Task: estimate the HSE06 on r²SCAN geometries result for 3C-SiC (F-43m) containing 3.0×10²¹ cm⁻³ of substitutional Ge_C (6.25% of the C sublattice) (periodic array of neutral dopants, at the undoped r2SCAN lattice, no spin-orbit coupling) (remark: not checked against measurements).
Answer: ratio of doped to pristine conduction band velocity where E$_{F}$ would lie with one electron per dopant, corrected for the array's zone folding 1, retained spectral weight (unfolded conduction band, at the level for 1 electron/dopant) 90 %, contribution of germanium orbitals to the conduction band at the hypothetical Fermi surface for one electron per dopant 5.2 % and site-projected conduction-band weight (replaced atom, before doping, at the level reached with one electron per dopant) 1.5 %